Calculated properties

At the DFT (r2SCAN) level, PdPtAuBi [#216] shows an interband imaginary permittivity ε″ at 3 eV of 11 and an interband imaginary permittivity ε″ at 5 eV of 8.0.